Simulation summary

Formula, Space group, System, Theory, Remark, Result
TiPtSe2Te2, Pm, "neutral Ti vacancy, 24-atom cell", r²SCAN+rVV10, -, DOS within ~0.4 eV of E_F 0.346 states/eV per atom
hexagonal Ti3AlC2, "P63/mmc, No. 194", -, r2SCAN, "doubtful: the average over energy may be far from the value at the Fermi level itself, and can even change the other way", DOS within ~0.4 eV of E_F 0.292 states/eV per atom
fcc Ac, -, "Cs_Ac, Cs doping level: 6.25%", SCAN, -, DOS within ~0.4 eV of E_F 1.493 states/eV per atom
rhombohedral Si2CGe, "R3m, No. 160", "neutral Va_C (site 1 of 2), 32 atoms per supercell", PBEsol, "doubtful: the average over energy may be far from the value at the Fermi level itself, and can even change the other way", DOS within ~0.4 eV of E_F 0.201 states/eV per atom
InSb3Te6, Cm, "neutral Te vacancy (site 5 of 6), 30-atom cell", PBE+D3(BJ), -, DOS within ~0.4 eV of E_F 0.306 states/eV per atom
tetragonal NaAlSi, "P4/nmm, No. 129", "Ga_Al, doped at 1 in 8, biaxially strained by +0.75% in the (001) plane", BLYP, -, DOS within ~0.4 eV of E_F 0.149 states/eV per atom
triclinic W6Re, "P-1, No. 2", -, r2SCAN, -, DOS within ~0.4 eV of E_F 0.566 states/eV per atom
monoclinic HfTi, "C2/m, No. 12", -, PBEsol, -, DOS within ~0.4 eV of E_F 1.156 states/eV per atom; direction-averaged ω_p 3.851 eV; (ρλ)_avg over directions 11.86 10⁻¹⁶ Ω m²; ΔE_mix vs. P63/mmc Hf and P63/mmc Ti 36.72 meV atom⁻¹
monoclinic TiPt2PdSi4, "Pm, No. 6", -, LDA, -, DOS within ~0.4 eV of E_F 0.503 states/eV per atom
hexagonal BaFe2Al9, "P6/mmm, No. 191", -, LDA, doubtful, DOS within ~0.4 eV of E_F 0.533 states/eV per atom
orthorhombic NiCu3Al4, "Pmmm, No. 47", "neutral Va_Cu (8-fold site), 32 atoms per supercell", r2SCAN, -, DOS within ~0.4 eV of E_F 0.194 states/eV per atom
trigonal Al2Cu, "P-3m1, No. 164", "Ag_Cu, substituted fraction x = 1/9", r2SCAN, doubtful, DOS within ~0.4 eV of E_F 0.245 states/eV per atom
monoclinic TaTiW2, "P2/m, No. 10", "Bi_W, Bi doping level: 25%", r2SCAN, -, DOS within ~0.4 eV of E_F 0.725 states/eV per atom
C49 TiSi2, -, "W_Ti, substituted fraction x = 1/10", LDA, -, DOS within ~0.4 eV of E_F 0.327 states/eV per atom
tetragonal PtNiSi, "I-4m2, No. 119", -, PBE, -, DOS within ~0.4 eV of E_F 0.434 states/eV per atom
cubic CuNi3Al4, "Im-3m, No. 229", -, LDA, -, DOS within ~0.4 eV of E_F 0.330 states/eV per atom